Fr2MnV2O6Br2 in Cmm2 by r²SCAN+U → atomic volume 23.1 Å³ per atom
Fr2KCu2Cl6 in C2/m by r²SCAN+rVV10 → copper electric field gradient (Vzz) -3.39 ×10²¹ V/m², EFG asymmetry parameter η at the Cu site 0.33, size of the Cu NMR quadrupolar coupling CQ 18.0 MHz, highest NQR transition frequency for Cu 9.18 MHz
KAgHF6 in P1 by DFT-r2SCAN → electron band mass 49.00 m₀
intermetallic TaNb3W2Mo6 in Immm by DFT-r2SCAN → density of states at the Fermi energy 0.45 per eV per atom
rubidium thallium chromium bromide Rb2TlCrBr6 in P2_1/c by r²SCAN+U+rVV10 → nearest-neighbour Cr–Br distance 2.52 Å, nearest-neighbour Tl–Br distance 3.14 Å, nearest-neighbour Rb–Br distance 3.39 Å
K2Ti(OH)6 in R-3 by r²SCAN+rVV10 shifted to the HSE06 gap → no(589 nm) 1.65, c-axis refractive index at 589 nm 1.69
strontium cerium zirconium oxide Sr2CeZrO6 in P2_1/c by DFT-r2SCAN → atomic volume 14.9 Å³ per atom
SrSc(PO4)2 in C2/m by DFT-r2SCAN → stiffness matrix element C44 28.2 GPa, stiffness matrix element C55 37.7 GPa, stiffness matrix element C66 27.4 GPa, stiffness matrix element C15 -22.8 GPa, stiffness matrix element C25 -11.5 GPa, stiffness matrix element C35 8.4 GPa